{"compound": "β-Si3N4(0001) with NH2 and NH coverages of 6.0 and 6.0 nm⁻²", "system": "band of the antisymmetric C-H stretch of CH3 bonded to C (2 modes per cell) at the reacting site after the step N-H* + Si(nPr)Cl3 → N-Si(nPr)Cl2* + HCl, simulation cell of 1.5 nm²", "method": "PBEsol", "remark": "such values missed their lab check in r2SCAN+rVV10; the product may have lower forms", "mean harmonic wavenumber weighted by IR intensity [cm-1]": 3016}